First-principles data

compound & symmetry & case & method & result & measured \\
\hline
CsKP$_3$ & Fmmm & - & r2SCAN meta-GGA & computed band gap 0.97 eV & - \\
BaSbO3 & R-3 & - & r2SCAN meta-GGA & density 6.68 g/cc; formation energy ΔE$_{cp}$ relative to the most competing phases 69 meV per atom; cohesive energy (E$_{coh}$) 4.82 eV/atom & - \\
CsBi$_3$O$_5$ & R3m & - & HSE06 hybrid DFT & computed E$_g$^dir 2.73 eV & - \\
Mo$_2$Os$_7$C & P$\bar{6}$m2 & - & time-dependent r2SCAN & TDDFT principal electron energy-loss peak position 30.1 eV & - \\
Na$_2$CaHg & Pmmn & - & r2SCAN+rVV10 & density 4.07 g/cc; formation energy ΔE$_{cp}$ relative to the most competing phases 111 meV per atom; cohesive energy (E$_{coh}$) 1.50 eV/atom; DOS(E$_F$) 0.50 per eV per atom & - \\
scandium monoantimonide (ScSb) & P6$_3$/mmc & - & DFT (PBEsol) & ρ(300 K) 18.2 μΩ·cm & - \\
beryllium monoxide (BeO) & F$\bar{4}$3m & carriers: holes & full matrix elements in PBEsol, on HSE06's bands & full-matrix-element hole mobility 75 cm²/Vs & - \\
Bi$_2$SeS$_2$ & R$\bar{3}$m & - & r2SCAN+rVV10 & enthalpy of formation -0.41 eV/atom & - \\
ZrBi$_2$ & I4/mcm & - & isotropic Eliashberg theory in PBEsol & superconducting critical temperature T$_c$ from the isotropic Eliashberg equations 0.0 K & - \\
chalcopyrite CGSe & I$\bar{4}$2d & - & r2SCAN with independent particles and HSE06's gap, where absorption reaches 1 per μm & absorption onset (α = 1 μm⁻¹) 1.44 eV & - \\
YSc$_2$Se$_3$Cl$_3$ & P$\bar{1}$ & - & r2SCAN+rVV10, averaged at 300 K & ⟨m$_h$*⟩ 0.65 m₀ & - \\
HfSn2S6 & P-3m1 & - & r2SCAN+rVV10, averaged at 300 K & ⟨m$_h$*⟩ 1.15 m₀ & - \\
ScReSi & P-62m & - & a learned potential, harmonic, on a structure that the potential relaxed and DFT didn't & wavenumber of the lowest-lying q = 0 optical phonon computed with an ML potential (negative for an unstable mode) 114 cm-1; ML-potential frequency of the top Gamma-point phonon excluding the LO shift 424 cm-1; lowest phonon frequency at cell-doubling wavevectors from a machine-learning potential (negative if imaginary) 74 cm-1; MLIP minimum phonon frequency ω$_{min}$ (negative if imaginary, otherwise 0) 0 cm-1; MLIP maximum phonon frequency 434 cm-1; average vibrational frequency calculated with a machine-learned force field 237 cm-1 & - \\
PdGaO$_2$ & R$\bar{3}$m & - & DFT (PBEsol) & phonon-limited electrical resistivity at 300 K in the lowest-resistivity direction 3.36 μΩ·cm; maximum-to-minimum directional resistivity ratio 19.65; resistivity due to phonon scattering at 77 K, calculated with Ziman's formula 0.76 μΩ·cm; phonon-limited (1/ρ)(dρ/dT) at T = 300 K 0.40 % per K; Drude relaxation time at 300 K 67.6 fs; ħω_p (PBEsol) 3.84 eV & - \\
LiBiO$_2$ & Pnma & - & HSE06 hybrid DFT & computed E$_g$^dir 1.98 eV & - \\
SrNF & P$\bar{3}$m1 & - & rev-vdW-DF2 & maximum local magnetic moment 0.36 μ_B; μ$_{0M}$ 0.00 T; E(lowest non-FM order) − E(FM) -5 meV per magnetic atom & - \\
BaGaSi & P$\bar{6}$m2 & - & r2SCAN+rVV10 & density 4.93 g/cc; formation energy ΔE$_{cp}$ relative to the most competing phases -11 meV per atom; cohesive energy (E$_{coh}$) 3.93 eV/atom; DOS(E$_F$) 0.40 per eV per atom & - \\
rhombohedral diantimony triselenide & R$\bar{3}$m & - & r2SCAN+D4 & density 5.83 g/cc; formation energy ΔE$_{cp}$ relative to the most competing phases 19 meV per atom & Sb2Se3 (orthorhombic, Pnma): density 5.81 g/cm³ \\
TlLaSe$_3$ & Pmmn & - & r2SCAN+rVV10 & enthalpy of formation -1.32 eV/atom & - \\
adamite (Zn$_2$(AsO$_4$)(OH)) & - & - & G0W0 with spin-orbit coupling & computed band gap 5.14 eV & - \\
CaPbS$_2$ & R$\bar{3}$m & - & r2SCAN+rVV10 & density 5.24 g/cc; formation energy ΔE$_{cp}$ relative to the most competing phases 23 meV per atom; cohesive energy (E$_{coh}$) 4.42 eV/atom & - \\
SnGeOs2S2 & Pm & - & r2SCAN meta-GGA & magnetization M 0.00 μ_B/atom & - \\
Mg3Pd3SnSb2 & I-4m2 & - & r2SCAN meta-GGA & spectral width of the transparent region above the lowest plasmon frequency 0.00 eV; width of the energy window where the principal components of Re ε differ in sign 0.00 eV; chroma 49; color coordinate L* 74; CIELAB a* 29; yellowness (b*) 40 & - \\
Pt$_5$PbSn & P4/mmm & - & r2SCAN meta-GGA & magnetization M 0.00 μ_B/atom & - \\
Zr2ZnH2 & I4/mmm & - & r2SCAN meta-GGA & magnetization M 0.00 μ_B/atom & - \\
BaSrC4 & C2 & - & HSE06 hybrid DFT & computed E$_g$^dir 3.51 eV & - \\
ordered Ba$_{0.75}$Sr$_{0.25}$B$_2$S$_4$ & P222 & - & Boltzmann equation in r2SCAN & wave-like tunneling fraction of the lattice thermal conductivity at 300 K from the Boltzmann transport equation with r2SCAN 3 %; average lattice thermal conductivity at 300 K from the Boltzmann transport equation with r2SCAN 6.59 W/m-K; mean phonon Γ/ω (r2SCAN, 300 K) 1.5 % & - \\
hafnium dinitride (HfN$_2$) & I4/mcm & - & r2SCAN meta-GGA & enthalpy of formation -0.97 eV/atom & - \\
MgBC & P6$_3$/mmc & - & DFT (PBEsol) & enthalpy of formation 0.01 eV/atom & - \\
RbLaTi$_2$O$_6$ & Amm2 & - & HSE06 hybrid DFT & computed E$_g$^dir 3.98 eV & - \\
TlOBr & C2/m & - & r2SCAN+rVV10 & average volume per atom 21.0 Å³/atom & - \\
RbYZnS$_3$ & Cmcm & - & DD-r2SCANH with spin-orbit coupling & excess of the smallest direct bandgap over the fundamental bandgap at the DD-r2SCANH level 0.11 eV & - \\